We ran r2SCAN on a Zn atom (bonded to 5 O at 1.92 to 2.38 Å) in amorphous InGaZnO4 (cooled at 3 K/ps) (defect-free, quenched sample 3) (remark: such values missed their lab check; a learned potential made the glass) and found that its ⁶⁷Zn quadrupolar coupling constant C_Q is -22.0 MHz and its η (EFG) is 0.63.